compound	space group	theory	result
monoclinic Mg2Ni3O8	C2/m	r2SCAN+U	rms displacement at 298 K (Mg, a) 0.074 Å; rms displacement at 298 K (Mg, b) 0.071 Å; rms displacement at 298 K (Mg, c) 0.081 Å; rms displacement at 298 K (Ni, a) 0.060 Å; rms displacement at 298 K (Ni, b) 0.053 Å; rms displacement at 298 K (Ni, c) 0.054 Å
LiNd2HO3	Immm	r2SCAN	rms displacement at 298 K (Li, a) 0.083 Å; rms displacement at 298 K (Li, b) 0.073 Å; rms displacement at 298 K (Li, c) 0.173 Å; rms displacement at 298 K (Nd, a) 0.062 Å; rms displacement at 298 K (Nd, b) 0.071 Å; rms displacement at 298 K (Nd, c) 0.057 Å
orthorhombic Sr4TiRuO8	Cmmm	r2SCAN	rms displacement at 298 K (Sr, a) 0.087 Å; rms displacement at 298 K (Sr, b) 0.068 Å; rms displacement at 298 K (Sr, c) 0.087 Å; rms displacement at 298 K (Ti, a) 0.058 Å; rms displacement at 298 K (Ti, b) 0.074 Å; rms displacement at 298 K (Ti, c) 0.058 Å
monoclinic NiScF5	C2/c	r2SCAN+U	rms displacement at 298 K (Ni, a) 0.069 Å; rms displacement at 298 K (Ni, b) 0.075 Å; rms displacement at 298 K (Ni, c) 0.074 Å; rms displacement at 298 K (Sc, a) 0.069 Å; rms displacement at 298 K (Sc, b) 0.076 Å; rms displacement at 298 K (Sc, c) 0.085 Å
Y2Co(SO4)2(TeO3)2	P-1	r2SCAN+U	rms displacement at 298 K (Te, a) 0.080 Å; rms displacement at 298 K (Te, b) 0.086 Å; rms displacement at 298 K (Te, c) 0.085 Å; rms displacement at 298 K (S, a) 0.097 Å; rms displacement at 298 K (S, b) 0.080 Å; rms displacement at 298 K (S, c) 0.081 Å
Ag2SiSe3	P21/c	r2SCAN	rms displacement at 298 K (Se, a) 0.127 Å; rms displacement at 298 K (Se, b) 0.132 Å; rms displacement at 298 K (Se, c) 0.133 Å
trigonal Y2ScN3	P-3m1	r2SCAN	rms displacement at 298 K (Y, c) 0.059 Å; rms displacement at 298 K (Y, perpendicular to c) 0.055 Å; rms displacement at 298 K (Sc, c) 0.060 Å; rms displacement at 298 K (Sc, perpendicular to c) 0.073 Å; rms displacement at 298 K (N, c) 0.068 Å; rms displacement at 298 K (N, perpendicular to c) 0.069 Å
Rb3(CO3)F	R-3c	r2SCAN	rms displacement at 298 K (Rb, c) 0.168 Å; rms displacement at 298 K (Rb, perpendicular to c) 0.157 Å; rms displacement at 298 K (C, c) 0.131 Å; rms displacement at 298 K (C, perpendicular to c) 0.144 Å; rms displacement at 298 K (O, c) 0.226 Å; rms displacement at 298 K (O, perpendicular to c) 0.153 Å